Calculations on LaYBi2Se4 in P4/mmm with DFT (PBE) (remark: doubtful: the cell and its end members may not have kept one structure) yield an excess enthalpy over a mechanical mixture of Pm-3m LaY3Se4 and Pm-3m LaBi3Se4 of 45.82 meV atom⁻¹.